wurtzite MgTe (P63mc), (10-10) surface, 12.0 Å film by HSE06@PBE → electron affinity 3.1 eV
HfTi2N3 (P-3m1) by PBEsol → density of states within about 0.4 eV of the Fermi level 0.361 states/eV per atom
HfZrSe2Te2 (Pm) by rev-vdW-DF2 → density of states within about 0.2 eV of the Fermi level 0.214 states/eV per atom
As2Nb (100) (C2/m, no. 12), 16.4 Å film by HSE06 → work function 4.7 eV
Sn2Si4C3Ge3 (P3m1), neutral Sn-on-Ge antisite (site 2 of 3), 36-atom cell by PBEsol → mean outward shift of the defect site's first shell of neighbours 0.124 Å, largest shift of a host atom 0.149 Å
MoTi (100) (Cmmm, no. 65), 4.8 Å film by PBE → work function 3.5 eV
β-GaSe (P63/mmc), sheet, 3 layers by r2SCAN+D3(BJ) → electron affinity 3.9 eV; vs experimental value: GaSe (phase not stated): electron affinity 3.35 eV
MoSi4Ti (F222, no. 22) by PBE → density of states within about 0.4 eV of the Fermi level 0.376 states/eV per atom
Mg6Cu16Si7-type Ge7Hf6Ni16, As_Ge center (site 2 of 2), 1 in 7 by PBE (remark: doubtful: it includes the strain energy of another functional's geometry) → substitution energy 0.0 eV
AlLaO6ScY (R3, no. 146) by PW91 (remark: doubtful: it includes the strain energy of another functional's geometry) → energy of mixing from La2ScAlO6 and Y2ScAlO6 in the R-3 structure 5.753 meV/atom
BN (Fmm2, no. 42), V_B^0 center, under +0.75% of biaxial strain in the (010) plane, 24-atom cell, B-rich by PET-OMat-S (machine-learned potential) (remark: doubtful: it includes the strain energy of another functional's geometry) → formation energy 10.0 eV
ordered Na0.5Li2.5P (11-20) (P3m1, no. 156), 8.6 Å film by LDA → ionization energy 3.7 eV